First-principles data

Within rev-vdW-DF2, the band of the Mo-O stretch of O bonded to Mo and Si (mixed with the Si-O stretch of O bonded to Mo and Si; one mode per cell) at the reacting site before the step O-MoCl4* + NH3 → O-MoCl3(NH2)* + HCl (earlier: MoCl5 binds at O-H and loses Cl as HCl) on hydroxylated α-cristobalite SiO2(101) (single silanols, 4.9 OH/nm²) (1.6 nm² cell) (remark: such values missed their lab check in r2SCAN+rVV10) is found to have a harmonic frequency of 921 cm^-1.

The band of the bend of SiH bonded to three Si (2 modes per cell) at the reacting site after the step Si-H* + MoO2Cl2 → Si-MoO2Cl* + HCl on (2×1)-reconstructed Si(100) surface with each dimer atom capped by a single H (1.2 nm² cell) was studied in GGA-PBEsol (remark: the product may have lower forms), where its harmonic vibrational frequency (intensity-weighted average) equals 581 cm^-1.

gaseous CFI⁺ (doublet, cation of: fluoroiodomethylene) was studied in ωB97X-D3(BJ), where its harmonic vibrational wavenumber (mode 1 of 3, in increasing order) equals 340 cm^-1, its harmonic vibrational wavenumber (mode 2 of 3, in increasing order) equals 639 cm^-1 and its harmonic vibrational wavenumber (mode 3 of 3, in increasing order) equals 1509 cm^-1.

The band of the wag of NH2 bonded to Hf and Si (the 3rd highest in wavenumber of 3 such; one mode per cell) at the reacting site before the step N-HfCl3* + NH3 → N-HfCl2(NH2)* + HCl (earlier: HfCl4 binds at N-H and loses Cl as HCl) on β-Si3N4(0001) surface terminated with 6.0 NH2 and 6.0 NH per nm² (1.5 nm² cell) was studied in r²SCAN+rVV10 (remark: such values missed their lab check in r2SCAN+rVV10; less sure, as it couples to atoms that were held), where its harmonic frequency equals 741 cm^-1 and its ω_harm (D in place of H) equals 568 cm^-1.

Within RPBE at r²SCAN's lattice, a H interstitial paired with a Sc dopant on a Hf site in ordered Hf0.5Zr0.5O2 [Pc, #7] (polar orthorhombic phase, Hf and Zr in alternate (001) planes, charge 0, C1 symmetry, local vibrational mode: the 3rd highest of 3, a bend or wag of H across its bond to O) (remark: may lie within the host's longitudinal optical band) is found to have a harmonic vibrational frequency of 783 cm^-1.

The band of the rock of SiH3 bonded to Si (2 modes per cell) at the reacting site after the step Si2H6(g) → Si2H5* + H* (at the two atoms of one dimer (bare Si and bare Si)) on clean Si0.25Ge0.75(001)-2×1 (2.5 nm² cell) was studied in GGA-PBEsol (remark: the product may have lower forms), where its harmonic vibrational frequency (intensity-weighted average) equals 499 cm^-1.

A C self-interstitial in 4H-silicon carbide [P6_3mc, #186] (4H polytype, charge 0, Cs symmetry, local vibrational mode: the 3rd highest of 4, mostly of atoms other than the defect's C) was studied in HSE06 at r²SCAN's lattice (remark: the ground state's spin is unsure), where its harmonic vibrational frequency equals 1034 cm^-1.

Within GGA-PBEsol, the band of the Al-O stretch of OH bonded to two Al (mixed with the motion of the slab's own bonds; 3 modes per cell) at the reacting site after the step O-H* + HfI4 → O-HfI3* + HI on hydroxylated α-Al2O3(0001) with a bridging OH density of 15.3 nm⁻² (1.4 nm² cell) (remark: such values missed their lab check in r2SCAN+rVV10; the product may have lower forms; less sure, as it couples to atoms that were held) is found to have a harmonic vibrational frequency (intensity-weighted average) of 666 cm^-1.

Within RPBE at r²SCAN's lattice, a Sr dopant on a Hf site paired with a S dopant on an O site in monoclinic hafnium dioxide [P2_1/c, #14] (charge +4, at a 3-fold site of O, C1 symmetry, local vibrational mode: the 2nd highest of 3, mainly a stretch of O-S) (remark: its lab check passed, but had no case like this) is found to have a harmonic vibrational frequency of 867 cm^-1.

A H interstitial paired with a Cd dopant on a Ga site in wurtzite gallium(III) nitride [P6_3mc, #186] (charge 0, Cs symmetry, local vibrational mode: the 2nd highest of 4, a bend or wag of H across its bond to N) was studied in r²SCAN, where its harmonic vibrational frequency equals 1020 cm^-1.

Within GGA-PBEsol, the band of the N-C stretch of CH2 bonded to C and N (mixed with the N-C stretch of CH3 bonded to N; skeletal bend at Hf bonded to Ge and three N; one mode per cell) at the reacting site after the step Ge-H* + Hf(NEtMe)4 → Ge-Hf(NEtMe)3* + HNEtMe on Ge(100)-(2×1), with one H on each dimer atom (1.3 nm² cell) (remark: the product may have lower forms) is found to have a harmonic frequency of 1166 cm^-1.

gaseous SnH2⁻ (doublet, anion of: tin dihydride) was studied in ωB97X-D3(BJ), where its harmonic vibrational wavenumber (mode 1 of 3, in increasing order) equals 774 cm^-1, its harmonic vibrational wavenumber (mode 2 of 3, in increasing order) equals 1588 cm^-1 and its harmonic vibrational wavenumber (mode 3 of 3, in increasing order) equals 1595 cm^-1.

Within GGA-PBEsol, the band of the rock of CH2 bonded to C and S (mixed with the rock of CH3 bonded to C; one mode per cell) at the reacting site after the step EtSH → SEt* + H* (EtSH dissociates at a bond to H) on bare Co(0001) (0.8 nm² cell) (remark: such values missed their lab check in r2SCAN+rVV10; the product may have lower forms) is found to have a harmonic frequency of 727 cm^-1.